Simulation summary

## monoclinic HfO2 in P21/c, Nb on Hf's site next to S on O's site, charge -1, spin 1, on the O site with 3 Hf at a mean 2.08 Å, about C1 symmetry, nucleus: Hf with 7 O at 2.05 to 2.26 Å, 3.31 Å from the atom with the most spin
HSE06 results
remark: hardly checked against measurements for such a metal; the isotropic part lacks core polarization
hafnium-177 hyperfine interaction tensor eigenvalue closest to zero: 4.56 MHz
¹⁷⁷Hf principal hyperfine coupling constant (middle by magnitude): 4.88 MHz
¹⁷⁷Hf principal hyperfine coupling constant (largest in magnitude): 4.92 MHz

## hafnon (hafnium silicate), yttrium-on-hafnium substitution paired with an aluminum-on-silicon substitution (YHf–AlSi), charge -1, spin 1/2, about Cs symmetry, nucleus: Hf with 8 O at 2.11 to 2.27 Å, 4.27 Å from the atom with the most spin
HSE06 results
remark: the isotropic part lacks core polarization
hafnium-177 hyperfine interaction tensor eigenvalue closest to zero: -0.89 MHz
¹⁷⁷Hf principal hyperfine coupling constant (middle by magnitude): -1.19 MHz
¹⁷⁷Hf principal hyperfine coupling constant (largest in magnitude): -1.30 MHz